| compound | case | theory | remark | result |
|---|---|---|---|---|
| substitutional Rh on the Ta site in amorphous Ta39Al14N47 | arithmetic mean over sites | RPBE on r²SCAN geometries | not checked against measurements; a learned potential made the glass; only 1 site gave a value; sites were chosen for an easy hop of the host's atom | E_b(solute–V_Ta), neighbouring pair, positive for attraction -0.39 eV; relative activation energy for vacancy hopping vs Ta (barrier difference less binding) 0.11 eV |
| Nb on Ta's site in amorphous Ta75Si25 | mean over sites | RPBE on r²SCAN geometries | not checked against measurements; a learned potential made the glass; sites were chosen for an easy hop of the host's atom | E_b(solute–V_Ta), neighbouring pair, positive for attraction 0.04 eV; E_m (hop into adjacent Ta vacancy) 0.50 eV; relative activation energy for vacancy hopping vs Ta (barrier difference less binding) -0.12 eV |
| substitutional Ge on the Ta site in amorphous Ta40W35Si25 | arithmetic mean over sites | RPBE on r²SCAN geometries | not checked against measurements; a learned potential made the glass; only 1 site gave a value; sites were chosen for an easy hop of the host's atom | E_b(solute–V_Ta), neighbouring pair, positive for attraction 0.33 eV; E_m (hop into adjacent Ta vacancy) 0.05 eV; relative activation energy for vacancy hopping vs Ta (barrier difference less binding) -0.69 eV |
| substitutional Y on the Ta site in amorphous Ta50C25N25 | arithmetic mean over sites | r²SCAN | not checked against measurements; a learned potential made the glass; only 1 site gave a value; sites were chosen for an easy hop of the host's atom | E_b(solute–V_Ta), neighbouring pair, positive for attraction 0.41 eV; E_m (hop into adjacent Ta vacancy) 1.04 eV; relative activation energy for vacancy hopping vs Ta (barrier difference less binding) -1.12 eV |
| V on Ta's site in amorphous Ta40W35Si25 | mean over sites | r²SCAN | not checked against measurements; a learned potential made the glass; only 2 sites gave a value; sites were chosen for an easy hop of the host's atom | E_b(solute–V_Ta), neighbouring pair, positive for attraction -0.21 eV; E_m (hop into adjacent Ta vacancy) 0.73 eV; relative activation energy for vacancy hopping vs Ta (barrier difference less binding) 0.00 eV |
| substitutional Ir on the Ta site in amorphous Ta50N32O18 | arithmetic mean over sites | r²SCAN | not checked against measurements; a learned potential made the glass; only 2 sites gave a value; sites were chosen for an easy hop of the host's atom | E_b(solute–V_Ta), neighbouring pair, positive for attraction -0.26 eV |
| substitutional Pt on the Ta site in amorphous TaN | arithmetic mean over sites | RPBE on r²SCAN geometries | not checked against measurements; a learned potential made the glass; some hops don't start from their lowest state; only 2 sites gave a value; sites were chosen for an easy hop of the host's atom | E_b(solute–V_Ta), neighbouring pair, positive for attraction 0.16 eV |
| substitutional La on the Ta site in amorphous Ta40W35Si25 | arithmetic mean over sites | RPBE on r²SCAN geometries | not checked against measurements; a learned potential made the glass; only 1 site gave a value; sites were chosen for an easy hop of the host's atom | E_b(solute–V_Ta), neighbouring pair, positive for attraction 1.85 eV |
| substitutional B on the Ta site in amorphous Ta39Al14N47 | arithmetic mean over sites | PBEsol on r²SCAN geometries | not checked against measurements; a learned potential made the glass; only 1 site gave a value; sites were chosen for an easy hop of the host's atom | E_b(solute–V_Ta), neighbouring pair, positive for attraction -0.52 eV; relative activation energy for vacancy hopping vs Ta (barrier difference less binding) 0.11 eV |
| substitutional V on the Ta site in amorphous Ru37Ta37N26 | arithmetic mean over sites | RPBE on r²SCAN geometries | not checked against measurements; a learned potential made the glass; only 1 site gave a value; sites were chosen for an easy hop of the host's atom | E_b(solute–V_Ta), neighbouring pair, positive for attraction -0.14 eV; relative activation energy for vacancy hopping vs Ta (barrier difference less binding) -0.32 eV |